DFT results

Crystal; Space group; System; Method; Remark; E − E(P-3m1) [meV/atom]
orthorhombic TiTa; Cmmm; -; DFT (PBE); doubtful: it includes the strain energy of another functional's geometry; -86.25
hexagonal ordered Si0.5Sn0.5; P6_3mc; -; revTPSS; doubtful: it includes the strain energy of another functional's geometry; -74.72
La2O3; P6/mmm; started as P321; DFT (r2SCAN); doubtful: it includes the strain energy of another functional's geometry; 261.5
SnGe; F-43m; -; DFT (PBE); doubtful: it includes the strain energy of another functional's geometry; -96.26
hexagonal bismuth monoselenide; P6_3mc; -; MACE-MPA-0 (machine-learned potential); doubtful: it includes the strain energy of another functional's geometry; 297.5
tetragonal ordered Sc0.5Al0.5N; I4_1/amd; -; TPSS; doubtful: it includes the strain energy of another functional's geometry; 41.54
cubic CuAl3; Pm-3m; -; rSCAN; doubtful: it includes the strain energy of another functional's geometry; -4.02
hexagonal MoIr; P-6m2; -; WC; doubtful: it includes the strain energy of another functional's geometry; -314.1
Li2AgF3; C2/m; -; DFT (PBE); -; 59.64
zinc-blende SiGe; F-43m; -; DFT (r2SCAN); doubtful: it includes the strain energy of another functional's geometry; -12.87
hexagonal LiMg2; P6_3/mmc; -; DFT (PBEsol); -; -19.35
cubic bismuth monotelluride; F-43m; -; DFT (PBE); doubtful: it includes the strain energy of another functional's geometry; 366.9
SnSi2; Fm-3m; -; PBEsol+SOC; doubtful: it includes the strain energy of another functional's geometry; 515.2
orthorhombic Au3In; Cmmm; -; DFT-LDA; doubtful: it includes the strain energy of another functional's geometry; 49.36
tetragonal MgHg2N2; I4/mcm; -; PET-OMat-S (machine-learned potential); -; 570.6
orthorhombic Ce2HfO6; Immm; -; DFT (PBE); doubtful: it includes the strain energy of another functional's geometry; 8.11